Calculated properties

compound & system & theory & remark & result \\
\hline
diffusion of Ru along the coincidence interface between Rh(111) and N-terminated TiN(111) & near-coincidence 16:13 cell, rotated through 13.9°, TiN layer under -0.4% and -0.4% in-plane strain & GGA-PBEsol & the same calculation in r2SCAN missed its lab check; an idealized interface; not relaxed in its magnetic state & segregation energy, E$_{seg}$, with respect to the most stable bulk site in Rh (negative for attraction) -0.11 eV \\
a-InGaZnO$_{4}$ functionalized with OH at 6.9 groups/nm² & surface O atom (bonded to Ga and In; 1.2 Å below the adsorbate-free surface's top heavy atom) beside the adsorbed product of the step O-H* + O-AlMe(OiPr)* → (O)2Al(OiPr)* + CH4 (earlier: AlMe2(OiPr) monomer binds at O-H and loses Me as CH4), adsorbed at an areal density of 0.86/nm² & PBEsol ΔSCF on r2SCAN+rVV10 geometries & its lab check passed, but had no case like this; one small patch, and a learned potential made the glass; the surface is metastable, as it has a lower form; the product may have lower forms & O 1s binding energy (referenced to the vacuum level of the adsorbate-free surface, calibrated to one measured line) 534.10 eV; ΔBE(O 1s) vs. the substrate peak -0.55 eV \\